MgH4ZnO4 [P2/m], +2.4% biaxial strain in the (100) plane by HSE06@PBE → calculated smallest direct gap 4.996 eV
Ta7Nb [Im-3m, No. 229] by PBE (remark: without LO-TO splitting) → top zone-centre optical mode 182 cm-1
K3SbCl6 [Fm-3m, No. 225] by LDA (remark: doubtful: it includes the strain energy of another functional's geometry) → ΔE_f -1.72 eV atom⁻¹
TiSi3C4 [P3m1, No. 156] by PET-OMAD-S (machine-learned potential) → ΔE_f -0.17 eV atom⁻¹